Simulation summary

DFT-LDA predicts that Ca2BiSbO6 (space group R3) has a mean electron mass of 0.70 electron masses.